Mg2ScNbO6 in C2/m; r2SCAN; E_form: -3.09 eV per atom
Zr5TiN6 in P-3m1, #164; LDA (remark: doubtful: it includes the strain energy of another functional's geometry); E_form: -2.15 eV per atom
Ta5NbN6 in I4/mmm, #139; PET-OMAD-S (machine-learned potential); E_form: -0.91 eV per atom
CaCu3B2 in P6/mmm, #191; SCAN (remark: doubtful: it includes the strain energy of another functional's geometry); E_form: 0.14 eV per atom
La4Pd3O8 in I4/mmm, #139; PBEsol; E_form: -2.36 eV per atom
ordered Mg0.5Hg0.5S in P3m1, #156; MS2 (remark: doubtful: it includes the strain energy of another functional's geometry); E_form: -0.83 eV per atom
TaNb3C3 in R3m, #160; r2SCAN; E_form: -0.67 eV per atom
InSbO2 in R-3m, #166; LDA; E_form: -1.36 eV per atom
LuAt3 in Cmcm; r²SCAN+rVV10 (remark: doubtful: it includes the strain energy of another functional's geometry); E_form: -1.47 eV per atom
Y2ScInN4 in P4/mmm, #123; PBEsol; E_form: -1.32 eV per atom
V2CIn in P63/mmc; HSE06; E_form: -0.46 eV per atom
Cd2Sn2AsBiSb2 in C2; optPBE-vdW; E_form: -0.02 eV per atom